CrPd6Sn in P4/mmm; DFT-r2SCAN; modulus of the Cr atomic spin moment with SO coupling 3.40 μ_B